First-principles data

Q: What does LDA give for Ta2AsPO10 [P-4m2, #115] (remark: doubtful: it includes the strain energy of another functional's geometry)?
A: The energy of mixing from TaPO5 and TaAsO5 in the P4/nmm structure is 11.47 meV/atom.